First-principles data

Calculations on tetragonal KAg2AmTe4 (I4mm) with r²SCAN+rVV10 yield a Bader volume averaged over K sites of 20.9 Å³, a Bader volume averaged over Ag sites of 20.8 Å³, a Bader volume averaged over Am sites of 22.9 Å³ and a Bader volume averaged over Te sites of 35.7 Å³.

With DFT-r2SCAN, we obtain for rhombohedral Sc3Rh4Al (R-3m) a Bader volume averaged over Sc sites of 9.7 Å³, a Bader volume averaged over Rh sites of 22.0 Å³ and a Bader volume averaged over Al sites of 8.0 Å³.

Calculations on BaYbCo4O7 (Cc) with r²SCAN+U yield a Bader volume averaged over Ba sites of 24.3 Å³, a Bader volume averaged over Yb sites of 12.3 Å³, a Bader volume averaged over Co sites of 10.5 Å³ and a Bader volume averaged over O sites of 13.7 Å³.

With DFT-r2SCAN, we obtain for orthorhombic La3Zn3Ge2 (Cmcm) a Bader volume averaged over La sites of 25.0 Å³, a Bader volume averaged over Zn sites of 22.7 Å³ and a Bader volume averaged over Ge sites of 27.3 Å³.

With DFT-r2SCAN, we obtain for hexagonal KPt5 (P6/mmm) a Bader volume averaged over K sites of 16.2 Å³ and a Bader volume averaged over Pt sites of 19.1 Å³.

With DFT-r2SCAN, we obtain for MgZn7Ga12 (R-3) a Bader volume averaged over Mg sites of 6.2 Å³, a Bader volume averaged over Zn sites of 15.7 Å³ and a Bader volume averaged over Ga sites of 19.4 Å³.

With r²SCAN+rVV10, we obtain for orthorhombic C15H14N2 (Fdd2) a Bader volume averaged over C sites of 10.3 Å³, a Bader volume averaged over H sites of 6.1 Å³ and a Bader volume averaged over N sites of 16.7 Å³.

With DFT-r2SCAN, we obtain for cubic Ba2SrRuO6 (Fm-3m) a Bader volume averaged over Ba sites of 24.2 Å³, a Bader volume averaged over Sr sites of 14.6 Å³, a Bader volume averaged over Ru sites of 9.0 Å³ and a Bader volume averaged over O sites of 14.0 Å³.